compound & case & theory & remark & result \\
\hline
reaction Sc(Me-amd)3* → Sc(CH3NC(CH3)NCH2)(Me-amd)2* + H* on Al/Sc-terminated Al3Sc(111) precovered with 15.3 Al per nm² & 2.03 nm² cell, Me-amd: N,N'-dimethylacetamidinate & rev-vdW-DF2 & the surface itself rearranges; the layer rearranges into a higher form than its reference, and a lower one may exist & C-H distance in the transition state (breaking bond) 1.92 Å; magnitude of the transition state's imaginary frequency (rigid slab) 557 cm-1; net Bader charge on the adsorbate in the transition state -1.28 e; zero-point correction to the forward barrier -0.21 eV \\
an O vacancy near the interface of SiO2 on GaN(1-100) & 5.4 Å into the amorphous SiO2 from interface 1, at a site bonded to 2 Si, Fermi level at the VBM of GaN, against O2 molecules & HSE06 hybrid DFT & one site in one model; not checked against measurements & formation energy (charge +2) 3.16 eV; formation energy (charge +1) 4.81 eV; formation energy (charge 0) 4.95 eV \\